- TiTa3Co8 (P-4m2), neutral tantalum vacancy (V_{Ta}) (next to 12 Co and 4 Ta), 24-atom supercell: PBEsol density of states within about 0.4 eV of the Fermi level 1.421 states/eV per atom, spin polarisation near the Fermi level -4.68 %, net spin moment of the cell 1.786 μB, largest spin moment on one atom 0.138 μB
- Cu2B2SSe3 (C2), As substituting for S, 1 in 4: DD-RSH-CAM calculated widest gap near the Fermi level 1.452 eV, net spin moment of the cell 1 μB, largest spin moment on one atom 0.175 μB
- Sc5Fe2Cu (Fmmm), substitutional lithium on the copper site (Li_{Cu}), substitution level 1/4: HSE06 substitution energy 0.47 eV
- ordered Zn0.375Cd0.625Se0.125Te0.875 (Pmm2): r2SCAN mean electron effective mass 0.10 electron masses
- Hg3Zn3Se2Te4 (Pmm2): Stillinger-Weber (force field) volume 28.8 Å³ per atom
- RbErO2 (R-3m), (11-20) surface plane, 3.4 Å thick film: HISS electron affinity 1.14 eV
- ordered Cd0.6Zn0.4Se0.4Te0.6 (Imm2), (100) surface plane, 8.7 Å thick film: r²SCAN+rVV10 surface energy 0.37 J/m²
- Ru3Rh (P6_3/mmc), substitutional manganese on the ruthenium site (Mn_{Ru}), substitution level 1/18: r2SCAN substitution energy -0.37 eV
- PdNi4 (I4/m), (110) surface plane, 8.0 Å thick film: r2SCAN mean distance to the nearest neighbour 2.430 Å, distance between the film's outermost nuclei 6.978 Å, shortest distance between two atoms 2.402 Å
- MgY3Ag4 (P4/mmm): LDA density of states within about 0.4 eV of the Fermi level 0.760 states/eV per atom
- In4N3As (P3m1), neutral nitrogen vacancy (V_{N}) (site 1 of 3), 32-atom supercell, referenced to the pure elements: HSE06 (remark: doubtful: it includes the strain energy of another functional's geometry) formation energy 1.38 eV
- La8AsP3Te4 (R-3m), neutral arsenic on the tellurium site (As_{Te}) (site 2 of 2), 32-atom supercell, referenced to the pure elements: optPBE-vdW (remark: doubtful: it includes the strain energy of another functional's geometry) formation energy 0.37 eV
- ZrO2 (Pca21), V substituting for Zr, 1 in 16: r2SCAN net spin moment of the cell 1 μB, largest spin moment on one atom 0.824 μB
- rock-salt YS (Fm-3m), (001) surface, 8.2 Å film: HSE06 density of states within about 0.2 eV of the Fermi level 0.267 states/eV per atom
- SrGaP2O8 (C2/m): r2SCAN density of states within about 0.4 eV of the Fermi level 0.625 states/eV per atom
- TiW4 (I4/m), (101) surface plane, 8.6 Å thick film: LDA calculated band gap 0.00 eV